BLYP run on BaSr (Pm-3m) finished: average volume per atom = 56.1 Å³ per atom